With RPBE//rev-vdW-DF2, we obtain for the surface reaction SiH₃Cl* → SiH₃* + Cl* on the silicon-terminated (111) face of C54-phase TiSi₂ at an initial C₆H₆ coverage of 1.7 per nm² (surface cell area 1.82 nm²) (remark: only an estimate, as no saddle converged; the clean surface's value is doubtful; the clean surface's cell may differ in width) a transition-state destabilisation relative to the clean surface, both energies referenced to the gas (positive = less stable) of -0.18 eV.

With rev-vdW-DF2, we obtain for the reaction Ir(CH2CHCHCH2)(Cp)* + O* → Ir(CH2CHCCH2)(Cp)* + OH* on Ir(211) precovered with 7.7 O per nm² (surface cell area 1.82 nm²) (remark: this method missed its lab check on clean surfaces' barriers; the clean surface's cell may differ in width) a transition-state destabilisation relative to the clean surface, both energies referenced to the gas (positive = less stable) of 2.94 eV.